Calculated properties

1. GaAl3CoRuSc3 in P-6: LDA (remark: doubtful: it includes the strain energy of another functional's geometry) mixing enthalpy with respect to P-6 Sc3RuCoGa4 and P-6 Sc3RuCoAl4 -34.47 meV atom⁻¹